First-principles data

DFT-r2SCAN run on monoclinic Zr6C5O (C2/m) finished: electron–phonon mass-enhancement parameter λ = 0.37, relative contribution of the three lowest phonon branches to λ = 10 %, superconducting transition temperature = 0.36 K, superconducting Tc from anisotropic theory = 0.35 K, McMillan superconducting critical temperature = 0.43 K, Allen-Dynes superconducting critical temperature = 0.43 K
r2SCAN+rVV10 run on tetragonal Cd2GeSiAs4 (I-4) finished: Cd c-axis RMS displacement at 298 K = 0.132 Å, rms vibrational amplitude of cadmium in a direction perpendicular to c at 298 K = 0.124 Å, Ge c-axis RMS displacement at 298 K = 0.093 Å, rms vibrational amplitude of germanium in a direction perpendicular to c at 298 K = 0.096 Å, Si c-axis RMS displacement at 298 K = 0.091 Å, rms vibrational amplitude of silicon in a direction perpendicular to c at 298 K = 0.094 Å
r2SCAN and HSE06 run on ZnMnGa4S8 (C2) finished: centre of the most intense infrared absorption band = 324 cm^-1, intensity of the strongest IR band = 1006 km/mol, infrared intensity sum = 4279 km/mol, ω_LO,max = 393 cm^-1
DFT-r2SCAN run on orthorhombic PdSn finished: Pd RMS displacement per axis at 0 K = 0.039 Å, Sn RMS displacement per axis at 0 K = 0.037 Å
DFT-r2SCAN run on rhombohedral Ag3Sc3TiSe8 (R-3m) finished: ion-clamped dielectric constant = 10.5, ε_0 − ε_∞ = 39.4, index of refraction = 3.24, birefringence = 0.432, normal-incidence reflectance below the band gap = 0.279, α_el = 62.5 Å³ per formula unit
DFT-r2SCAN run on hexagonal SrO (P63/mmc), T = 600 K finished: frequency below which phonons contribute 50% of κ_L in 100 nm grains = 86 cm^-1, frequency below which phonons contribute 90% of κ_L in 100 nm grains = 188 cm^-1
DFT-r2SCAN run on rhombohedral SrTi(BO3)2 (R-3) finished: ΔE_f = -3.05 eV atom⁻¹
DFT-r2SCAN run on SrNb2O6 (P21/c) finished: electron Fröhlich parameter α_e = 3.81, polaron binding energy for electrons = 307 meV, average energy of the polar longitudinal-optic modes = 77 meV
r2SCAN+rVV10 run on Nb3Te2 (I4/mmm) finished: vibrational free energy at 50 K = 27 meV/atom, vibrational free energy at 100 K = 23 meV/atom, vibrational free energy at 200 K = 3 meV/atom, vibrational free energy at 298 K = -29 meV/atom, vibrational free energy at 600 K = -170 meV/atom, vibrational free energy at 1000 K = -416 meV/atom
DFT-r2SCAN run on monoclinic AgPtTeO6 (C2/c), T = 600 K finished: median free path of the heat carriers = 17 nm, median group speed of heat-conducting phonon modes = 2.4 km s⁻¹, median relaxation time of heat-carrying phonons = 7.0 ps
r2SCAN with spin–orbit coupling run on cubic Tl2TeCl6 (Fm-3m), CB electrons finished: highest power factor normalised by the relaxation time at room temperature = 14 ×10¹⁰ W/(m K² s), highest power factor normalised by the relaxation time at 600 K = 29 ×10¹⁰ W/(m K² s), highest power factor normalised by the relaxation time at 900 K = 34 ×10¹⁰ W/(m K² s)
r2SCAN with spin–orbit coupling run on tetragonal Mg2CdZn2Te5 (I-4m2) finished: number density of carriers of each sign without doping at 900 K = 6.5e+14 per cm³
r2SCAN+rVV10 run on monoclinic Pb6SeS5 (C2/m) finished: mean phonon frequency ⟨ω⟩ for Pb atoms = 59 cm^-1, mean phonon frequency ⟨ω⟩ for Se atoms = 113 cm^-1, mean phonon frequency ⟨ω⟩ for S atoms = 163 cm^-1
DFT-HSE06 run on orthorhombic MnGaO3 (Cmcm) finished: ion-clamped dielectric constant = 4.43, index of refraction = 2.11, birefringence = 0.303, normal-incidence reflectance below the band gap = 0.127, α_el = 6.69 Å³ per formula unit
DFT-r2SCAN run on rhombohedral SrLaON (R3m) (remark: signs depend on the cell's orientation) finished: piezoelectric constant d15 = -44.0 pC/N, piezoelectric constant d22 = 13.6 pC/N, piezoelectric constant d31 = -1.0 pC/N, piezoelectric constant d33 = -2.0 pC/N
r2SCAN+rVV10 run on trigonal Pd3P2S8 (P-3m1), T = 300 K finished: frequency ω at which the normalized cumulative κ_L reaches 50% = 34 cm^-1, frequency ω at which the normalized cumulative κ_L reaches 90% = 207 cm^-1